DFT results

crystal & space group & theory & remark & energy of mixing from MgPbSn4Se6 and MgPbSn4S6 in the P2/m structure [meV/atom] \\
\hline
MgPbSn4Se3S3 & P2/m & PBEsol & doubtful: the cell and its end members may not have kept one structure & 9.730 \\